β-lithium aluminide (Fd3̄m)
functional: DFT-PBE
density of states within about 0.2 eV of the Fermi energy: 0.178 states/eV per atom
⟨v_F⟩: 5.522 10⁵ m/s

CN₂NbTa₂ (Cm), Cm ordered phase, 56% dissimilar pairs
functional: DFT-r2SCAN
density of states within about 0.4 eV of the Fermi energy: 0.216 states/eV per atom

Ta2MoC3 (I4/mmm), -2% uniaxial strain along [100]
functional: PET-OMat-S (machine-learned potential)
total energy per atom referenced to zero strain: 6.579 meV/atom
uniaxial stress (tension positive): -9.777 GPa

CGeTa₂ (P4̄m2)
functional: DFT-PBE
ΔH_f: 0.29 eV per atom